{"formula": "FeCoPt", "sg": "I4mm", "case": "(110) surface, 7.6 Å film", "xc": "DFT (PBEsol)", "work function [eV]": 5.1}
{"formula": "Mg3Ir2RhGa3", "sg": "P-62m", "xc": "DFT (PBEsol)", "elastic constant C44 [GPa]": 55.51, "Poisson's ratio (Hill average)": 0.313, "longitudinal speed of sound in a polycrystal [km/s]": 4.783, "transverse speed of sound in a polycrystal [km/s]": 2.497, "elastic Debye temperature [K]": 334.9}
{"formula": "Cr2Co", "sg": "I4/mmm", "case": "neutral Co vacancy, 27-atom cell, Co-rich", "xc": "MS-PBEl", "remark": "doubtful: it includes the strain energy of another functional's geometry", "formation energy [eV]": 2.6}
{"formula": "monoclinic KO₃I (010)", "sg": "#11", "case": "12.7 Å film", "xc": "HSE06@PBE", "calculated band gap [eV]": 4.7, "experimental value": "bulk KO3I (P1): optical gap 4.02 eV (single crystal, 298 K, optical absorption edge)"}